Compound  Symmetry  Theory  Result
In$_3$C$_2$F  P1, triclinic  DFT-r2SCAN  ΔE$_f$ -0.58 eV atom⁻¹
VSCl  Cc, monoclinic  r2SCAN+rVV10  compression modulus 35 GPa
RhNbF$_8$  P222$_1$, orthorhombic  r2SCAN+rVV10  calculated density 4.70 g/cm3; E$_{compound}$ − E$_{competing}$ phases 13 meV per atom; cohesive energy E$_c$ 4.71 eV atom⁻¹
Co$_2$MnO$_5$(OH)  Pmn2$_1$, orthorhombic  r2SCAN, Reuss's bound at 300 K  bulk modulus in the Reuss approximation at T = 300 K from the r2SCAN meta-GGA 211.6 GPa
LiFeGa$_4$O$_8$  P2/m, monoclinic  r2SCAN+U  magnetization M 0.00 μB per atom
MgBeH$_4$  I4$_1$/a, tetragonal  DFT-HSE06  computed energy band gap 4.66 eV
CsNi$_3$Ag$_5$  P3, trigonal  DFT-r2SCAN  cell volume per atom 24.1 Å3/atom
Sc$_2$IrO$_5$  C2/c, monoclinic  DFT-HSE06  ΔE$_f$ -2.55 eV atom⁻¹
AuIn2Sn  P-3m1  DFT-PBEsol  cell volume per atom 24.8 Å3/atom
GaNbTe$_3$  P4/nmm, tetragonal  r2SCAN+rVV10  calculated density 6.23 g/cm3; E$_{compound}$ − E$_{competing}$ phases 254 meV per atom; cohesive energy E$_c$ 3.71 eV atom⁻¹; density of states at the Fermi energy 0.38 per eV per atom
NaCd$_6$Al$_5$As$_4$S$_8$  R3m, rhombohedral  r2SCAN+rVV10  calculated density 4.04 g/cm3; E$_{compound}$ − E$_{competing}$ phases 30 meV per atom; cohesive energy E$_c$ 3.51 eV atom⁻¹
Mn$_2$IrO$_6$  P$\bar{4}$2$_1$m, tetragonal  r2SCAN+U  ΔE$_f$ -1.56 eV atom⁻¹
YMnBO$_5$  P$\bar{1}$, triclinic  r2SCAN+U  maximum local magnetic moment 2.44 μ_B; J$_s$ 0.00 T; ferromagnetic stabilization energy relative to the lowest competing magnetic order -29.5 meV per magnetic atom
ScZn$_4$Ge$_2$  P$\bar{3}$m1, trigonal  DFT-r2SCAN  cell volume per atom 18.2 Å3/atom
Zr$_2$SiSe$_6$  P$\bar{1}$, triclinic  r2SCAN+rVV10  calculated density 4.81 g/cm3; E$_{compound}$ − E$_{competing}$ phases 44 meV per atom; cohesive energy E$_c$ 4.84 eV atom⁻¹
ScSn2Bi3  R3m  r2SCAN+rVV10  magnetization M 0.00 μB per atom